Task: estimate the HSE06 result for a C-for-Se substitution (C_{Se}) in ordered Mg0.25Zn0.75Se (P-43m, #215) (an ordered alloy) (remark: a charge may not be stable; the host's gap may be too narrow).
Answer: (3+/+) charge transition level above the VBM 0.24 eV, (3+/+) charge transition level below the CBM 2.40 eV, (+/0) charge transition level above the VBM 0.66 eV, (+/0) charge transition level below the CBM 1.98 eV, (0/−) charge transition level above the VBM 0.69 eV and (0/−) charge transition level below the CBM 1.95 eV

Task: estimate the HSE06 result for P on Se's site in free-standing monolayer WSe2 (2H) under 2% biaxial tension (remark: the carrier is lower when delocalised; such values missed their lab check).
Answer: (+/0) charge transition level above the VBM -0.34 eV, (+/0) charge transition level below the CBM 2.13 eV and defect level ε(+1/0) with respect to the vacuum level -5.90 eV

Task: estimate the DD-r2SCAN result for interstitial N (N_{i}) in cubic GaAs (in its lowest form at each charge) (remark: the spin is unsure; one charge would lose its carrier to a band).
Answer: (+/0) charge transition level above the VBM -0.08 eV, pressure coefficient of ε(+1/0) − EV -8 meV/GPa and shift per unit pressure of the (+1/0) trap depth measured from the conduction band edge, EC − ET 121 meV/GPa

Task: estimate the DD-RSH-CAM result for a Ta-for-Al substitution (Ta_{Al}) in ordered Ga0.5Al0.5Sb (P-4m2, #115) (an ordered alloy) (remark: spin-orbit coupling matters here, and is left out; less sure for a partly filled d or f shell).
Answer: (+/0) charge transition level above the VBM 0.19 eV and (+/0) charge transition level below the CBM 0.97 eV

Q: What does HSE06 give for a Mo-for-Al substitution (Mo_{Al}) in w-AlN (net spin 2 μB at charge +1 and 1 μB at charge 0) (remark: the spin is unsure)?
A: The (+/0) charge transition level above the VBM is 3.75 eV and the (+/0) charge transition level below the CBM is 1.85 eV.

Q: What does G0W0@r2SCAN + r2SCAN relaxation energies give for Sc on C's site in Si2CN4 (Aea2) (remark: less sure for a partly filled d or f shell; the carriers may be the host's own; a charge may not be stable; the host's gap may be too narrow; not converged with the cell's size; not checked against measurements)?
A: The (−/2−) charge transition level above the VBM is 5.46 eV.

Q: What does G0W0@r2SCAN + r2SCAN relaxation energies give for a W-for-Zr substitution (W_{Zr}) in zircon (ZrSiO4) (remark: spin-orbit coupling matters here, and is left out; less sure for a partly filled d or f shell; the host's gap may be too narrow; not converged with the cell's size; not checked against measurements)?
A: The (2+/+) charge transition level above the VBM is 2.85 eV.

Task: estimate the HISS result for Si on Hf's site in HfSiO4 (I41/amd) (net spin 0 μB at charge 0 and 1 μB at charge -1) (remark: this method missed its lab check).
Answer: (0/−) charge transition level above the VBM 5.85 eV and (0/−) charge transition level below the CBM 2.36 eV

Task: estimate the DD-RSH-CAM result for a P-for-O substitution (P_{O}) in LiNbO3-type LiTaO3 (remark: this method missed its lab check).
Answer: (5+/3+) charge transition level above the VBM 3.93 eV and (5+/3+) charge transition level below the CBM 2.61 eV

Task: estimate the DD-r2SCAN result for a Ge-for-Al substitution (Ge_{Al}) in α-Al2O3 (R-3c, #167) (net spin 1 μB at charge 0 and 0 μB at charge -1) (remark: one charge is never the lowest (negative U)).
Answer: (0/−) charge transition level above the VBM 6.43 eV and (0/−) charge transition level below the CBM 3.72 eV

Q: What does r2SCAN give for a Hf–O defect pair (Hf_{In}–O_{i}) in InGaZnO4 (P2/m, #10) (with its cations ordered, on the In site with 6 O neighbours at a mean 2.19 Å, net spin 1 μB at charge +2 and 0 μB at charge +1) (remark: one charge would lose its carrier to a band; this method missed its lab check)?
A: The (2+/+) charge transition level above the VBM is -0.36 eV and the (2+/+) charge transition level below the CBM is 2.15 eV.

Task: estimate the DD-r2SCAN result for an Al–B defect pair (Al_{Si}–B_{Si}) in zinc-blende SiC (in its lowest form at each charge) (remark: not checked against measurements).
Answer: (0/−) charge transition level above the VBM 0.61 eV, pressure coefficient of ε(0/-1) − EV -8 meV/GPa and shift per unit pressure of the (0/-1) trap depth measured from the conduction band edge, EC − ET 6 meV/GPa

Task: estimate the r2SCAN result for amorphous Ga2O3 with one added Ir atom (mean over cells' lowest sites) (remark: not checked against measurements; a learned potential made the glass; charge or spin leaves the guest in some cells).
Answer: (+/−) charge transition level above the VBM 2.55 eV

Q: What does DD-r2SCAN give for the Sb–vacancy pair (E center) (Sb_{Ge}–V_{Ge}) in α-Ge (in its lowest form at each charge) (remark: the spin is unsure)?
A: The (0/−) charge transition level above the VBM is 0.14 eV, the pressure coefficient of ε(0/-1) − EV is 0 meV/GPa and the shift per unit pressure of the (0/-1) trap depth measured from the conduction band edge, EC − ET is 48 meV/GPa.

Q: What does HISS give for Al on C's site next to a vacancy of C in C (Fd-3m) (net spin 2 μB at charge -1 and 1 μB at charge -2) (remark: this method missed its lab check)?
A: The (−/2−) charge transition level above the VBM is 3.14 eV and the (−/2−) charge transition level below the CBM is 2.88 eV.

Q: What does r2SCAN give for Ti on Hf's site next to interstitial H in monoclinic HfO2 (P21/c) (net spin 0 μB at charge -1 and 1 μB at charge -2, in a metastable form at charge -2) (remark: one charge is never the lowest (negative U); the pair isn't bound at some charges; this method missed its lab check)?
A: The (−/2−) charge transition level above the VBM is 3.86 eV and the (−/2−) charge transition level below the CBM is 0.72 eV.

Q: What does r2SCAN give for S on O's site next to S on O's site in β-Ga2O3 (C2/m) (in its lowest form at each charge) (remark: the pair may not be bound; its two charges lie on unlike sites or axes; not checked against measurements)?
A: The (2+/0) charge transition level above the VBM is 1.24 eV, the pressure coefficient of ε(+2/0) − EV is 10 meV/GPa and the shift per unit pressure of the (+2/0) trap depth measured from the conduction band edge, EC − ET is 35 meV/GPa.

Task: estimate the DD-r2SCAN result for a N-for-O substitution (N_{O}) in cassiterite (SnO2) (net spin 1 μB at charge +4 and 2 μB at charge +3, in a metastable form at charge +4) (remark: it has rearranged away from the named sites; the same atoms are lower as another defect; one charge is never the lowest (negative U); an unsure charge correction).
Answer: (4+/3+) charge transition level above the VBM 1.22 eV and (4+/3+) charge transition level below the CBM 2.76 eV

Q: What does r2SCAN with HSE06 band edges give for interstitial Pt in MgAl2O4 spinel (Fd-3m) (remark: a lower state may be missing; spin-orbit coupling matters here, and is left out; less sure for a partly filled d or f shell; the host's gap may be too narrow)?
A: The (2+/+) charge transition level above the VBM is 2.98 eV, the (2+/+) charge transition level below the CBM is 4.21 eV, the (+/0) charge transition level above the VBM is 3.50 eV and the (+/0) charge transition level below the CBM is 3.68 eV.

Task: estimate the HSE06 result for a Te monovacancy (V_{Te}) in cubic ZnTe (in its lowest form at each charge) (remark: not checked against measurements).
Answer: (2+/0) charge transition level above the VBM 1.17 eV, pressure coefficient of ε(+2/0) − EV -138 meV/GPa and shift per unit pressure of the (+2/0) trap depth measured from the conduction band edge, EC − ET 248 meV/GPa

Q: What does DD-RSH-CAM give for a Mn-for-Ta substitution (Mn_{Ta}) in anosovite-type Ta3N5 (on the 8f site with 6 N neighbours at a mean 2.09 Å) (remark: less sure for a partly filled d or f shell; a charge may not be stable; this method missed its lab check)?
A: The (2+/+) charge transition level above the VBM is 0.03 eV and the (2+/+) charge transition level below the CBM is 2.28 eV.

Task: estimate the r2SCAN result for a Bi–Sb defect pair (Bi_{Si}–Sb_{Si}) in diamond cubic Si (net spin 1 μB at charge +1 and 0 μB at charge 0) (remark: it has rearranged away from the named sites; the pair isn't bound at some charges; this method missed its lab check).
Answer: (+/0) charge transition level above the VBM 0.67 eV and (+/0) charge transition level below the CBM 0.10 eV

Q: What does DD-r2SCAN give for interstitial C (C_{i}) in m-ZrO2 (net spin 0 μB at charge 0 and 1 μB at charge -1, in a metastable form at charge 0) (remark: one charge is never the lowest (negative U))?
A: The (0/−) charge transition level above the VBM is 4.01 eV and the (0/−) charge transition level below the CBM is 2.00 eV.

Q: What does HSE06 give for an Ir-for-Ge substitution (Ir_{Ge}) in rutile GeO2 (P42/mnm, #136) (in its lowest form at each charge) (remark: not checked against measurements)?
A: The (+/0) charge transition level above the VBM is 1.45 eV, the pressure coefficient of ε(+1/0) − EV is 1 meV/GPa and the shift per unit pressure of the (+1/0) trap depth measured from the conduction band edge, EC − ET is 52 meV/GPa.

Task: estimate the HSE06 result for C on O's site in wurtzite ZnO (P63mc) (net spin 0 μB at charge +4 and 1 μB at charge +3) (remark: the same atoms are lower as another defect; one charge is never the lowest (negative U); an unsure charge correction).
Answer: (4+/3+) charge transition level above the VBM 1.33 eV and (4+/3+) charge transition level below the CBM 1.22 eV

Q: What does HSE06 give for a Ba-for-In substitution (Ba_{In}) in ordered In0.25Al0.75As (P-43m, #215) (an ordered alloy) (remark: a charge may not be stable; not checked against measurements)?
A: The (2+/+) charge transition level above the VBM is 0.07 eV and the (2+/+) charge transition level below the CBM is 2.08 eV.

Q: What does HSE06 give for F on O's site next to Ta on Hf's site in HfZrO4 (Pc) (an ordered alloy, in its lowest form at each charge) (remark: the pair may not be bound; its two charges lie on unlike sites or axes; not checked against measurements)?
A: The (2+/+) charge transition level above the VBM is 4.44 eV, the pressure coefficient of ε(+2/+1) − EV is 1 meV/GPa and the shift per unit pressure of the (+2/+1) trap depth measured from the conduction band edge, EC − ET is 10 meV/GPa.

Q: What does HSE06 give for a Ge–S defect pair (Ge_{Si}–S_{O}) in alpha-quartz SiO2 (P3221, #154) (in its lowest form at each charge) (remark: not checked against measurements)?
A: The (+/0) charge transition level above the VBM is 1.28 eV, the pressure coefficient of ε(+1/0) − EV is 70 meV/GPa and the shift per unit pressure of the (+1/0) trap depth measured from the conduction band edge, EC − ET is 35 meV/GPa.

Task: estimate the DD-r2SCAN result for Zr on Mg's site in MgO (Fm-3m) (net spin 1 μB at charge +1 and 2 μB at charge 0).
Answer: (+/0) charge transition level above the VBM 6.98 eV and (+/0) charge transition level below the CBM 1.65 eV

Task: estimate the r2SCAN with HSE06 band edges + a hydrogenic model with r2SCAN's band mass result for a Se-for-As substitution (Se_{As}) in luzonite-type Ga0.75Al0.25As (an ordered alloy) (remark: this method missed its lab check).
Answer: (+/0) charge transition level above the VBM 1.66 eV and (+/0) charge transition level below the CBM 0.01 eV

Task: estimate the G0W0@r2SCAN + r2SCAN relaxation energies result for interstitial Au (Au_{i}) in YAG (Y3Al5O12) (Ia-3d, #230) (remark: a lower state may be missing; spin-orbit coupling matters here, and is left out; less sure for a partly filled d or f shell; an unsure finite-size correction; the host's gap may be too narrow; not converged with the cell's size; not checked against measurements).
Answer: (3+/+) charge transition level above the VBM 1.82 eV

Q: What does DD-r2SCAN give for Ga on In's site next to Mo on In's site in bixbyite In2O3 (Ia-3) (in its lowest form at each charge) (remark: its two charges lie on unlike sites or axes; not checked against measurements)?
A: The (2+/+) charge transition level above the VBM is 2.74 eV, the pressure coefficient of ε(+2/+1) − EV is -9 meV/GPa and the shift per unit pressure of the (+2/+1) trap depth measured from the conduction band edge, EC − ET is 45 meV/GPa.